First-principles data

According to r²SCAN, the (111) surface plane of TaH₂ in #225 (film thickness 10.4 Å) has a vacuum work function of 4.06 eV. At the HSE06 level, a (10-10) surface slab of AlHf₂B₆ (film thickness ca. 9 Å, Miller–Bravais indices {11-20} in the hexagonal parent, Nb substitution at the outermost Hf positions) (remark: doubtful) shows a vacuum work function of 4.88 eV. At the r²SCAN level, the (10-10) surface plane of Sn₃Ru₂Ti₃ in #189 (film thickness 6.3 Å) shows a vacuum work function of 4.28 eV. At the r²SCAN level, the neutral silver vacancy (VAg) in a sheet of HfAg₂Cl₆ (periodic cell with 36 atoms) shows a vacuum work function of 7.26 eV. At the r²SCAN+rVV10 level, the (110) surface plane of Ag₂Pd₅ in #15 (film thickness 9.0 Å) shows a vacuum work function of 4.74 eV. At the MVS level, the (110) surface plane of Pt₃Sb₂ in #72 (film thickness 11.1 Å) shows a vacuum work function of 4.57 eV. According to r²SCAN, the (110) surface plane of CuNiY in #51 (film thickness 9.4 Å) has a vacuum work function of 3.25 eV. According to HSE06, the (111) surface of RuIr3 in Pm-3m (6.6 Å film) has a vacuum work function of 5.11 eV. According to PBEsol, the (010) surface plane of TaHf₅C₆ in #12 (film thickness 9.7 Å) has a vacuum work function of 3.47 eV. At the PBEsol level, a (001) surface slab of TiSc₄Sb₅ (parent-cubic {100} orientation, thickness of about 14 Å, with replacement of the outermost scandium by yttrium) shows a vacuum work function of 4.00 eV. According to HSEsol, the (110) surface of Rh4NiIn5 in P4/mmm (6.6 Å film) has a vacuum work function of 4.56 eV. According to LDA, the (001) surface plane of CrW in #74 (film thickness 4.3 Å) has a vacuum work function of 4.90 eV. At the r²SCAN level, the (110) surface plane of In₂TaTi in #123 (film thickness 8.3 Å) shows a vacuum work function of 4.12 eV. According to PBEsol, the (110) surface plane of GaAgScLa in #216 (film thickness 7.6 Å) has a vacuum work function of 3.32 eV. At the PBEsol level, the (010) surface plane of Al₅WTi₆ in #65 (film thickness 12.3 Å) shows a vacuum work function of 4.39 eV. According to r²SCAN, the (11-20) surface plane of SnY₂N in #166 (film thickness 7.0 Å) has a vacuum work function of 3.16 eV. According to PBEsol, the (101) surface plane of MnHf₅Sb₂ in #140 (film thickness 4.9 Å) has a vacuum work function of 4.07 eV. At the LDA level, the (11-20) surface of PdFeTe2 in P-3m1 (8.0 Å film) shows a vacuum work function of 4.86 eV. According to HSE12s, a (10-11) surface slab of Al₂Ni₂Co (thickness: approx. 9 Å, indexing: ordered cell, substitution: Cu for outermost Al) (remark: doubtful) has a vacuum work function of 4.19 eV. According to vdW-DF2, a (110) surface slab of NbO (approximately 10 Å thick) has a vacuum work function of 3.20 eV. At the HSEsol level, the (11-20) surface of Ru2CoCu in P-6m2 (5.2 Å film) shows a vacuum work function of 4.53 eV. At the r²SCAN level, the (100) surface of Pd4Ag3Ga in I4/mmm (6.2 Å film) shows a vacuum work function of 4.72 eV. According to HISS, the (101) surface plane of In₃La₅ in #140 (film thickness 8.3 Å) has a vacuum work function of 3.22 eV. According to PBEsol, a (11-20) surface slab of Cu₂YLaSi₂ (thickness: approx. 8 Å, indexing: ordered cell, substitution: Ni for outermost Cu) has a vacuum work function of 3.55 eV.